DFT results

monoclinic As₄MoTa (P2/m) by DFT-HSE06 → density of states within about 0.4 eV of the Fermi level 0.219 states/eV per atom
cubic AlSnV₆ (Pm-3), gallium-on-aluminum substitution, 1 in 4 by DFT-r2SCAN (remark: doubtful: the cells may be in different spin or electronic states, so their differences needn't come from the stated change) → density of states within about 0.4 eV of the Fermi level 1.114 states/eV per atom
cubic MgPSr₃ (Pm-3m), antimony-on-phosphorus substitution, 1 in 8 by DFT-HSE06 → density of states within about 0.4 eV of the Fermi level 0.699 states/eV per atom
MoSiGe (I4mm) by DFT-r2SCAN → volume 14.2 Å³/atom
tetragonal Mg₂PtSiSr (I4mm), (100) slab, 6.6 Å film by DFT-HSE06 → work function 3.41 eV
tetragonal Ag₅Pd₄ (I4/mmm), (001) slab, 7.9 Å film by HSE12s → calculated band gap 0.00 eV
Ti3Pd4 (R-3), Co substituting for Pd (8-fold site), 1 in 16 by BLYP → density of states within about 0.4 eV of the Fermi level 1.115 states/eV per atom
Cu3Ge (P63/mmc), (10-11) surface, 12.2 Å film by DFT-r2SCAN → work function 4.51 eV; vs measured: Cu3Ge (ε1 (orthorhombic), Pmmn): work function = 4.47 eV (film, epitaxial on c-plane sapphire, twinned, average over surface, KPFM)
rhombohedral NiTe (R3m) by optB88-vdW → density of states within about 0.4 eV of the Fermi level 0.568 states/eV per atom
orthorhombic Cl₃HgTl (Pnma), (010) slab, 6.4 Å film by DFT-HSE06 (remark: doubtful: it includes the strain energy of another functional's geometry) → surface energy 0.04 J/m2
Al6C3N2 (R-3m), Br substituting for N, 1 in 8 by DFT-PBEsol → calculated gap between filled and empty levels 0.000 eV
rhombohedral F₆RaW (R-3m) by DFT-HSE06 → calculated band gap 1.57 eV